First-principles data

Calculations on AlEt3 adsorbed on amorphous InGaZnO4 with 6.9 OH per nm² (associative (non-dissociative) adsorption at 0.86 nm⁻²) with rev-vdW-DF2//r2SCAN+rVV10 (remark: not checked against measurements; one small patch, and a learned potential made the glass; counts from the monomer, though the vapour can be largely dimers; the surface is metastable, as it has a lower form; at best metastable, as a reacted form is lower in r2SCAN+rVV10) yield a ΔE_ads (negative means binding) of -1.74 eV.
Calculations on acetylacetone (enol) adsorbed on hydroxylated monoclinic ZrO2(-111), with 4.5 bridging OH per nm² (associative (non-dissociative) adsorption at 0.75 nm⁻²) with HSE06-D3//r2SCAN+rVV10 (remark: not checked against measurements; at best metastable, as a reacted form is lower in r2SCAN+rVV10; a bond of the surface opens) yield a ΔE_ads (negative means binding) of -1.45 eV.
Calculations on thiophene adsorbed on TiN(111), with a full layer of O in the places of the next N (coverage 1.08 per nm², intact) with r2SCAN+rVV10 (remark: not checked against measurements; an idealized termination) yield a ΔE_ads (negative means binding) of -0.48 eV.
With optB88-vdW//rev-vdW-DF2, we obtain for the RhCl(PF₃)₂ adsorbate on the Al/Rh-terminated RhAl(110) facet (remark: the same calculation in rev-vdW-DF2 missed its lab check; some starts fell apart, so it may be short-lived) a binding energy to the surface (negative if bound) of -3.14 eV and a formation energy E_f with respect to solid rhodium and gaseous HCl, HF, PH₃ and H₂ of -6.16 eV.
With r2SCAN+rVV10//rev-vdW-DF2, we obtain for CH₃NCH₂/Rh(111) (remark: the same calculation in rev-vdW-DF2 missed its lab check; the slab's lower magnetic state isn't used) a binding energy to the surface (negative if bound) of -2.03 eV and an E_form (ref. CH₄(g), NH₃(g), H₂(g)) of 1.46 eV.
Calculations on acetone adsorbed on a free monolayer of MoS2 (associative (non-dissociative) adsorption at 0.72 nm⁻²) with rev-vdW-DF2//r2SCAN+rVV10 (remark: not checked against measurements) yield a ΔE_ads (negative means binding) of -0.33 eV.
Calculations on AlMe3 adsorbed on amorphous SiO2 with 4.1 F per nm² (associative (non-dissociative) adsorption at 0.69 nm⁻²) with RPA@PBEsol//r2SCAN+rVV10 (remark: not checked against measurements; one small patch, and a learned potential made the glass; counts from the monomer, though the vapour can be largely dimers; the surface is metastable, as it has a lower form; at best metastable, as a reacted form is lower in r2SCAN+rVV10) yield a ΔE_ads (negative means binding) of -0.39 eV.
Calculations on EtI adsorbed on Si(100)-(2×1), with one H on each dimer atom (coverage 0.85 per nm², intact) with rev-vdW-DF2//r2SCAN+rVV10 (remark: not checked against measurements) yield a ΔE_ads (negative means binding) of -0.30 eV.
With RPBE-D3//r2SCAN+rVV10, we obtain for Hf(NMe2)4 adsorbed on chlorinated rutile TiO2(110), with 2.6 terminal Cl and 2.6 bridging Cl per nm² (coverage 0.87 per nm², intact) (remark: not checked against measurements; partly dissociated, with a bond stretched by over 18%; the gap nearly closes, so it's sensitive to the cell and method; depends on the slab's thickness; at best metastable, as a reacted form is lower in r2SCAN+rVV10) a ΔE_ads (negative means binding) of -1.08 eV.
With ωB97M-V//r2SCAN+rVV10, we obtain for SiMe3(NMe2) adsorbed on hydroxylated bixbyite In2O3(111), with 3.4 bridging OH per nm² (associative (non-dissociative) adsorption at 0.56 nm⁻²) (remark: not checked against measurements) a ΔE_ads (negative means binding) of -1.05 eV.
Calculations on C₂H₆ bound to the silicon-terminated (101̄1) face of hexagonal-phase MoSi₂ with rev-vdW-DF2 (remark: this method missed its lab check) yield a binding energy to the surface (negative if bound) of -0.25 eV and an energy of formation from CH₄(g) and H₂(g) of 0.47 eV.
Calculations on Cu(acac)2 adsorbed on Al-terminated θ-CuAl2(001) (acac: acetylacetonate) with optB88-vdW//rev-vdW-DF2 (remark: the same calculation in rev-vdW-DF2 missed its lab check; a bond is so stretched that an adsorbate may be little more than its pieces) yield a binding energy to the surface (negative if bound) of -4.71 eV and a reaction energy to form it from solid copper and gaseous CH₄, H₂O and H₂ of 6.80 eV.
With RPA@PBEsol//r2SCAN+rVV10, we obtain for adsorption structure of NH₃ on bare, non-hydroxylated m-HfO₂(1̄11) (associative (non-dissociative) adsorption at 0.76 nm⁻²) (remark: not checked against measurements) a ΔE_ads (negative means binding) of -1.33 eV.
Calculations on NbCl₅ on unpassivated NiAl(110) (associative (non-dissociative) adsorption at 1.08 nm⁻²) with vdW-DF2 (remark: the same calculation in r2SCAN+rVV10 missed its lab check) yield a ΔE_ads (negative means binding) of -1.17 eV.
Calculations on SiHCl₃/Cu(111) with r2SCAN+rVV10//rev-vdW-DF2 (remark: the same calculation in rev-vdW-DF2 missed its lab check) yield a binding energy to the surface (negative if bound) of -0.50 eV and an E_form (ref. HCl(g), SiH₄(g), H₂(g)) of -3.04 eV.
With r2SCAN+rVV10, we obtain for SiH₄ adsorbed on θ-TaN(0001) whose next N layer is fully replaced by NH (associative (non-dissociative) adsorption at 1.12 nm⁻²) (remark: not checked against measurements; an idealized termination) a ΔE_ads (negative means binding) of -0.22 eV.
Calculations on SiH3N(CH3)2 adsorbed on Si-terminated ZrSi2(021) (axes c < a < b) with optB88-vdW//rev-vdW-DF2 (remark: the same calculation in rev-vdW-DF2 missed its lab check) yield a binding energy to the surface (negative if bound) of -1.03 eV and a ΔE_form (ref. CH₄(g), NH₃(g), SiH₄(g), H₂(g)) of 0.55 eV.
With RPBE//rev-vdW-DF2, we obtain for SiCl₃F adsorbed on C49 TiSi₂(021) with Si termination (a < c < b setting) (remark: the same calculation in rev-vdW-DF2 missed its lab check) a binding energy to the surface (negative if bound) of 0.18 eV and a ΔE_form (ref. HF(g), SiH₄(g), HCl(g), H₂(g)) of -3.03 eV.
Calculations on Ge(OMe)4 adsorbed on hydroxylated α-Al2O3(0001), with 15.3 bridging OH per nm² (coverage 0.73 per nm², intact) with ωB97M-V//r2SCAN+rVV10 (remark: not checked against measurements) yield a ΔE_ads (negative means binding) of -1.04 eV.
With rev-vdW-DF2//r2SCAN+rVV10, we obtain for MoF₆ adsorbed on diamond(100)-(2×1) with one H on each dimer atom (associative (non-dissociative) adsorption at 0.99 nm⁻²) (remark: not checked against measurements; the gap nearly closes, so it's sensitive to the cell and method) a ΔE_ads (negative means binding) of -0.46 eV.
Calculations on Al(CH₃)₃/W(110) with r2SCAN+rVV10//rev-vdW-DF2 (remark: the same calculation in rev-vdW-DF2 missed its lab check; some starts fell apart, so it may be short-lived) yield a binding energy to the surface (negative if bound) of -2.29 eV and a formation energy E_f with respect to solid aluminum and gaseous CH₄ and H₂ of -0.11 eV.
With RPBE//rev-vdW-DF2, we obtain for CO adsorbed on O-precovered Ru(101̄5) with 8.9 O atoms per nm² (simulation cell of 1.35 nm² in the surface plane) (remark: the same calculation in rev-vdW-DF2 missed its lab check on clean surfaces; the search may have missed a lower arrangement of the layer) a binding energy to the surface (negative if bound) of -0.99 eV and a shift in adsorption energy vs. the clean surface (positive if weaker) of 0.43 eV.
Calculations on AlMe2Cl adsorbed on bare tetragonal W2N(001), of the β-Mo2N type (associative (non-dissociative) adsorption at 0.68 nm⁻²) with r2SCAN+rVV10 (remark: this method missed its lab check; counts from the monomer, though the vapour can be largely dimers; the surface is metastable, as it has a lower form) yield a ΔE_ads (negative means binding) of -3.21 eV.
Calculations on the Al(CH₃)₂F adsorbate on the Al/Ir-terminated IrAl(110) facet with r2SCAN+rVV10//rev-vdW-DF2 (remark: the same calculation in rev-vdW-DF2 missed its lab check) yield a binding energy to the surface (negative if bound) of -2.40 eV and a reaction energy to form it from solid aluminum and gaseous CH₄, HF and H₂ of -2.40 eV.
With vdW-DF2, we obtain for tBuCOOH adsorbed on bare RuO2(110) (coverage 0.85 per nm², intact) (remark: the same calculation in r2SCAN+rVV10 missed its lab check; at best metastable, as a reacted form is lower in r2SCAN+rVV10) a ΔE_ads (negative means binding) of -0.65 eV.
With RPBE//rev-vdW-DF2, we obtain for atomic Cl adsorbed on Sc/Si-terminated ScSi(010) (axes c < a < b) (remark: the same calculation in rev-vdW-DF2 missed its lab check; the program warned about an electronic state) a binding energy to the surface (negative if bound) of -4.47 eV and an energy of formation from HCl(g) and H₂(g) of -2.27 eV.
With r2SCAN+rVV10//rev-vdW-DF2, we obtain for CO on Co/Si-terminated CoSi(100) with 13.7 preadsorbed Si atoms per nm² (simulation cell of 1.17 nm² in the surface plane) (remark: the same calculation in rev-vdW-DF2 missed its lab check on clean surfaces; an adsorbed state may be short-lived; the slab's lower magnetic state isn't used) a binding energy to the surface (negative if bound) of -0.52 eV and a shift in adsorption energy vs. the clean surface (positive if weaker) of 1.74 eV.
Calculations on HNMe2 adsorbed on bare β-Si3N4(0001) (associative (non-dissociative) adsorption at 0.67 nm⁻²) with r2SCAN+rVV10 (remark: not checked against measurements; the surface is metastable, as it has a lower form) yield a ΔE_ads (negative means binding) of -3.00 eV.
With RPBE//rev-vdW-DF2, we obtain for SiH4 adsorbed on Si-terminated NiSi2(111) (remark: the same calculation in rev-vdW-DF2 missed its lab check) a binding energy to the surface (negative if bound) of 0.09 eV.
With vdW-DF2, we obtain for Si(nPr)(OMe)3 adsorbed on bare β-Mo2N(001) (coverage 0.69 per nm², intact) (remark: the same calculation in r2SCAN+rVV10 missed its lab check; the surface is metastable, as it has a lower form) a ΔE_ads (negative means binding) of -1.39 eV.
Calculations on NO/Mo(110) with r2SCAN+rVV10//rev-vdW-DF2 (remark: the same calculation in rev-vdW-DF2 missed its lab check) yield a binding energy to the surface (negative if bound) of -3.96 eV and an E_form (ref. NH₃(g), H₂O(g), H₂(g)) of 0.50 eV.
With rev-vdW-DF2//r2SCAN+rVV10, we obtain for RuCp2 adsorbed on fluorinated bixbyite Y2O3(111), with 3.1 bridging F per nm² (associative (non-dissociative) adsorption at 0.52 nm⁻²) (remark: not checked against measurements) a ΔE_ads (negative means binding) of -0.99 eV.